Within r²SCAN, La3Fe2Sn7 (Cmmm) is found to have a total DOS at the Fermi energy calculated with SOC of 0.55 per eV per atom.

Within r²SCAN, La8Ag2Sn (C2/m) is found to have a total DOS at the Fermi energy calculated with SOC of 1.02 per eV per atom.